Computed values

Formula; Symmetry; Case; Method; Result
MgRb2H4; No. 139; fixed Cs2MgH4 cell; DFT-PBEsol; "lowest ω_opt(Γ) (< 0 if imaginary) 69.84 cm-1; average electronic part of the relative permittivity 3.296; zero-frequency electronic refractive index (directional average) 1.815; double refraction (ne − no) -0.063"
RbK2ReO4; I-4; +0.8% biaxial strain in the (001) plane; SevenNet-0 (machine-learned potential); "energy relative to the unstrained structure 0.396 meV/atom; mean in-plane stress σ∥ (positive = tensile) 0.379 GPa"